formula, symmetry, functional, ω_max(Γ) of the simulation cell [cm^-1], mixing energy relative to Ca2BiSbO6 and Ba2BiSbO6 in the R-3 structure [meV per atom]
BaCaBiSbO6, "R3, no. 146", DFT-r2SCAN, 670.3, 25.35